First-principles data

RuTi [Pm-3m], Cr migration by the vacancy mechanism, on Ru's site, paired with a vacancy of Ru by RPBE on r2SCAN geometries (remark: not checked against measurements; an upper bound; activation energies built on it missed their lab check) -> migration barrier in all three dimensions 3.88 eV, peak energy of the highest impurity–vacancy exchange step, measured from the most strongly bound impurity–vacancy pair 3.07 eV
TiAlN2 [I41/amd], interstitial vanadium diffusion, alloy with ordered site occupancies by optB86b-vdW on r2SCAN geometries (remark: not checked against measurements; a lower, disordered structure isn't counted) -> energy barrier for migration parallel to [001] 0.75 eV, migration barrier in all three dimensions 0.89 eV, highest saddle-point energy along the V diffusion path relative to bulk V 8.72 eV
AuAl2 [Fm-3m], vacancy-mediated migration of Pt, starting from an Pt_Al–V_Al pair, whose minimum-energy arrangement puts Pt on the Au sublattice by PBEsol on r2SCAN geometries (remark: not checked against measurements; activation energies built on it missed their lab check) -> migration barrier in all three dimensions 1.48 eV, peak energy of the highest impurity–vacancy exchange step, measured from the most strongly bound impurity–vacancy pair 1.48 eV
zircon (ZrSiO4), interstitial Cu (Cu_{i}) diffusion, path: the lowest for long-range travel along one line, charge +2 by r2SCAN (remark: not checked against measurements) -> E_m 0.31 eV, ΔV_m (> 0 if the migration barrier rises under compression) 0.8 Å^3